compound	symmetry	case	theory	WF [eV]
(112̄0) Ni₅Fe₂ surface	R3̄m	film 3.7 angstroms in thickness	r²SCAN	4.08
(1 0 0) SnInCu₂ surface	Pmmn	film 6.1 angstroms in thickness	GGA-PBEsol	4.24
(112̄0) Al₂PtSr surface	R3̄m	film 10.8 angstroms in thickness	SOGGA	3.63
(1 0 1) CuCo₂Ti₂ surface	P4/mbm	film 10.5 angstroms in thickness	vdW-DF-cx	3.30